Computed values

r²SCAN run on MnGeSb2TeSe4 [Cm] finished: mean distance between the manganese site and the 6 closest atoms = 2.819 Å
PBEsol run on Ge7Si [Cm] finished: lattice parameter a = 14.80 Å, length of lattice vector b = 3.972 Å, lattice parameter c = 6.878 Å, ρ_calc = 4.974 g/cm³, average nearest-neighbor distance ⟨d_NN⟩ = 2.426 Å, lattice angle β of the conventional cell = 117.7 °
PBE run on ScGaO3 [C2/m] finished: E_f = -2.6 eV/atom
PBEsol run on RhPt [R-3m], -0.8% biaxial strain in the (0001) plane finished: minimum optical phonon frequency ω_min at the Γ point (imaginary modes negative) = 125.1 cm-1